Calculated properties

crystal  symmetry  system  method  remark  result
ZrN  Fm-3m, cubic  under uniaxial tension along [211], all other stress components relaxed  RPBE  -  σ_true at 1% tensile strain 3.22 GPa; σ_true at 2.5% tensile strain 7.89 GPa; σ_true at 5% tensile strain 15.1 GPa; σ_true at 7.5% tensile strain 21.4 GPa; σ_true at 10% tensile strain 26.1 GPa; σ_true at 12.5% tensile strain 29.2 GPa
SiC  F-43m, cubic  under uniaxial tension along [210], all other stress components relaxed  r2SCAN  -  σ_true at 30% tensile strain 61.1 GPa; σ_true at 32.5% tensile strain 60.6 GPa; σ_true at 35% tensile strain 59.4 GPa
Au  Fm-3m, cubic  under uniaxial tension along [100], all other stress components relaxed  RPBE  past the first instability in r2SCAN  σ_true at 7.5% tensile strain 3.10 GPa
TiN  Fm-3m, cubic  ordered alloy formed by replacing 1 out of every 8 N atoms with C, neutral Ti8N7C cell of symmetry Fm-3m, in tension along [100], other stresses relaxed  PBEsol  -  σ_true at 1% tensile strain 5.59 GPa; σ_true at 2.5% tensile strain 12.8 GPa; σ_true at 5% tensile strain 21.7 GPa; σ_true at 7.5% tensile strain 28.0 GPa; σ_true at 10% tensile strain 31.6 GPa; σ_true at 12.5% tensile strain 33.0 GPa
InP  F-43m  ordered alloy with Be on 1 of 8 In sites, neutral In7BeP8 cell of symmetry F-43m, in tension along [111], other stresses relaxed  r2SCAN  -  σ_true at 1% tensile strain 0.95 GPa; σ_true at 2.5% tensile strain 2.40 GPa; σ_true at 5% tensile strain 4.80 GPa; σ_true at 7.5% tensile strain 7.02 GPa; σ_true at 8.8% tensile strain 7.69 GPa; σ_true at 10% tensile strain 8.22 GPa
NbN  Fm-3m, cubic  relaxed [100] tensile loading at a fixed hydrostatic pressure of 4 GPa, with the pressurized crystal as the stress and strain reference  RPBE  in r2SCAN the structure is unstable, or nearly so, even before it's strained  σ_true at 15% tensile strain 27.7 GPa; σ_true at 17.5% tensile strain 27.0 GPa
Ru  Fm-3m, cubic  [100] tensile test under a steady hydrostatic tensile preload of 2 GPa, otherwise free to deform, stress and strain zeroed after preloading  r2SCAN  past the first instability in r2SCAN  σ_true at 22.5% tensile strain 48.0 GPa; σ_true at 25% tensile strain 47.7 GPa; σ_true at 27.5% tensile strain 47.1 GPa; σ_true at 30% tensile strain 46.4 GPa
NiSi2  Fm-3m, cubic  CaF2-type, under uniaxial tensile stress along [100]  r2SCAN  past the first instability in r2SCAN  σ_true at 55% tensile strain 31.8 GPa; σ_true at 57.5% tensile strain 32.1 GPa; σ_true at 60% tensile strain 32.4 GPa; σ_true at 62.5% tensile strain 32.4 GPa; σ_true at 65% tensile strain 32.4 GPa; σ_true at 67.5% tensile strain 32.1 GPa
IrAl3  P6_3/mmc, hexagonal  Na3As-type, uniaxial tension along [2-1-10], other stress components relaxed  PBEsol  past the first instability in r2SCAN  σ_true at 20% tensile strain 20.9 GPa; σ_true at 22.5% tensile strain 21.2 GPa; σ_true at 25% tensile strain 21.3 GPa; σ_true at 27.5% tensile strain 21.3 GPa; σ_true at 30% tensile strain 21.1 GPa; σ_true at 32.5% tensile strain 20.7 GPa
InAs  F-43m  under a constant hydrostatic pressure of 8 GPa, in tension along [100], other stresses relaxed, stress and strain counted from the hydrostatic state  PBEsol  -  σ_true at 15% tensile strain 9.42 GPa; σ_true at 17.5% tensile strain 11.1 GPa